DFT results

According to r²SCAN+rVV10, Ta4N5(100) [I4/m] on an Ag3Sn(001) [Pmmn] substrate has a work of separation (WoS) of 1.63 J m⁻², a closest atomic contact across the interface of 2.28 Å and a work function difference (Ta4N5 minus Ag3Sn) of -1.01 eV.

At the r²SCAN+rVV10 level, Fm-3m AgBr(100) on Pnma SrSnO3(010) shows a work of separation (WoS) of 1.14 J m⁻², a closest atomic contact across the interface of 2.36 Å and an interface dipole potential of 0.476 eV.